r2SCAN gives AuCuIn4 (P4/mmm) (+0.5% equibiaxial strain in (110)) a strain normal to the (110) plane of -0.549 %.